Computed values

Calculations on Sr4Se3 (R-3m) with r2SCAN+rVV10 yield a bulk modulus of 35 GPa.
With r2SCAN meta-GGA, we obtain for the (100) surface of Sc4GeSe3 (I4/mmm) a work function of 3.23 eV.
With r2SCAN, from the Fermi surface, we obtain for cubic AgNiY4 (F-43m, cubic) a mean plasma frequency of 1.00 eV.
With r2SCAN meta-GGA, we obtain for tetragonal Rh5Sc3Si2 (P4/mbm, tetragonal) a net magnetic moment of 0.00 μB per atom.
Calculations on rutile (titanium dioxide) with BSE on r2SCAN yield a linear dichroism of the O K edge of 1.12 Mb and a depth of the O K edge's first peak under the conduction band by the Bethe-Salpeter equation of 0.3 eV.
Calculations on the (100) surface of BaC4O4 (I4/mcm) with r2SCAN+rVV10 yield an ionization potential of 5.34 eV.
With r2SCAN meta-GGA, we obtain for orthorhombic Sr2SiO4 (strontium orthosilicate) (Imma, orthorhombic) a shear modulus of 43 GPa and a Young's modulus of 114 GPa.
Calculations on the monoclinic V5C2 (041) surface (C2/m, monoclinic) with r2SCAN meta-GGA yield a work function of 3.69 eV.